DFT results

PBEsol ΔSCF on r²SCAN geometries gives $\mathrm{V_{P}}$–$\mathrm{H_{i}}$ in GaP (charge +2, atom: P with 4 Ga at 2.30 to 2.41 Å, 3.9 Å from the defect) (remark: such values missed their lab check, which had only other elements; one k-point can split like atoms by about 0.3 eV) a P 2p XPS chemical shift relative to the defect-free host of 0.69 eV.

r²SCAN ΔSCF predicts that $\mathrm{P_{Si}}$–$\mathrm{Ti_{Si}}$ in 4H-SiC (4H polytype, charge +1, on the Si site with 4 C at 1.88 to 1.89 Å, atom: P with 4 C at 1.78 to 1.83 Å, part of the defect) (remark: such values missed their lab check, which had only other elements) has a ΔE$_{B}$(P 2p) relative to P_Si (q = +1) of -0.07 eV, an initial-state term of ΔE$_{B}$(P 2p) (reference: P on the Si site, defect charge +1) of -0.07 eV and a core-hole screening contribution to the P 2p binding-energy shift with respect to substitutional P_Si with charge +1 of 0.00 eV.